DFT results

low-density a-InGaZnO4 (ρ = 5.53 g/cm³), O atom (bonded to 1 In, 1 Ga and 1 Zn; to 1 In, 1 Ga and 2 Zn without the defect; 2.80 Å from the defect) at an O vacancy (charge 0; the missing O was bonded to 2 In and 1 Ga; nearest metals In at 1.5 Å, In at 2.0 Å, Ga at 2.9 Å, Ga at 3.2 Å and In at 3.2 Å)
functional: r2SCAN meta-GGA
remark: such values missed their lab check; a learned potential made the glass
¹⁷O NMR quadrupolar coupling parameter C_Q: 5.26 MHz
asymmetry parameter η of the electric field gradient tensor: 0.17

amorphous GaZnO_x (Ga/Zn = 1/1), O atom (bonded to 1 Ga and 2 Zn; to 2 Ga and 1 Zn without the defect; 1.51 Å from the defect) at interstitial H (charge -1; as a hydroxyl; nearest metals Ga at 2.2 Å, Ga at 2.4 Å, Zn at 2.4 Å, Zn at 2.6 Å and Zn at 2.7 Å)
functional: r2SCAN meta-GGA
remark: such values missed their lab check; a learned potential made the glass; metals trap two of the electrons, and in HSE06 such forms are almost never as stable as charge +1; includes a lasting rearrangement of the glass
¹⁷O NMR quadrupolar coupling parameter C_Q: -2.94 MHz
asymmetry parameter η of the electric field gradient tensor: 0.83

amorphous In-Ga-Zn-O (In:Ga:Zn = 1:1:2), O atom (bonded to 2 In and 1 Ga at 1.86 to 2.13 Å), melt-quench model no. 2, without defects
functional: LAK on r2SCAN geometries
remark: such values missed their lab check; a learned potential made the glass
¹⁷O NMR quadrupolar coupling parameter C_Q: 5.32 MHz

amorphous InZnO_x (In/Zn = 5/1), O atom (bonded to 2 In and 1 Zn; to 3 In and 1 Zn without the defect; 2.20 Å from the defect) at interstitial H (charge -1; as a hydroxyl; nearest metals Zn at 2.4 Å, Zn at 2.5 Å, In at 2.7 Å, In at 2.7 Å and In at 3.5 Å)
functional: LAK on r2SCAN geometries
remark: such values missed their lab check; a learned potential made the glass; it may ionize in a larger cell; metals trap two of the electrons, and in HSE06 such forms are almost never as stable as charge +1; includes a lasting rearrangement of the glass
¹⁷O NMR quadrupolar coupling parameter C_Q: -3.50 MHz

amorphous In-Ga-Zn-O (In:Ga:Zn = 1:1:4), O atom (bonded to 2 In and 2 Zn at 2.01 to 2.22 Å), melt-quench model no. 1, without defects
functional: HSE06 on r2SCAN geometries
remark: such values missed their lab check; a learned potential made the glass
¹⁷O NMR quadrupolar coupling parameter C_Q: 2.32 MHz

amorphous In-Ga-Zn-O (In:Ga:Zn = 4:2:3), O atom (of a hydroxyl; neighbours In at 2.20 Å (which has 5 O), In at 2.23 Å (6 O), Zn at 2.31 Å (3 O); H at 0.981 Å; 0.98 Å from the defect) at interstitial H (charge -1; as a hydroxyl; nearest metals Zn at 2.6 Å, In at 2.6 Å, In at 2.7 Å, Ga at 2.8 Å and Ga at 3.1 Å)
functional: LAK on r2SCAN geometries
remark: such values missed their lab check; a learned potential made the glass; it may ionize in a larger cell; metals trap two of the electrons, and in HSE06 such forms are almost never as stable as charge +1
¹⁷O NMR quadrupolar coupling parameter C_Q: -5.57 MHz
asymmetry parameter η of the electric field gradient tensor: 0.39

amorphous In-Ga-Zn-O (In:Ga:Zn = 1:3:2), O atom (neighbours Ga at 1.85 Å (which has 4 O), Zn at 1.99 Å (4 O), In at 2.10 Å (5 O); 2.66 Å from the defect) at an O vacancy (charge 0; the missing O was bonded to 1 In, 1 Ga and 2 Zn; nearest metals Ga at 1.5 Å, Zn at 1.5 Å, Zn at 2.3 Å, In at 2.7 Å and Ga at 3.4 Å)
functional: HSE06 on r2SCAN geometries
remark: such values missed their lab check; a learned potential made the glass
¹⁷O NMR quadrupolar coupling parameter C_Q: 5.67 MHz
asymmetry parameter η of the electric field gradient tensor: 0.54

amorphous Ga2O3, O atom (bonded to 3 Ga; 2.66 Å from the defect) at an O vacancy holding two H (charge 0; as two H on metals; the missing O was bonded to 3 Ga; nearest metals Ga at 1.7 Å, Ga at 1.9 Å, Ga at 2.1 Å, Ga at 2.9 Å and Ga at 3.2 Å)
functional: r2SCAN meta-GGA
remark: such values missed their lab check; a learned potential made the glass
¹⁷O NMR quadrupolar coupling parameter C_Q: 3.90 MHz
asymmetry parameter η of the electric field gradient tensor: 0.43